Calculated properties

When TlKCl2 in No. 123 is calculated with HSE06, the computed Eg is 4.4 eV.
When PtIn6Ga2O8 in Fm-3m is calculated with HSE06, the computed Eg^dir is 1.66 eV.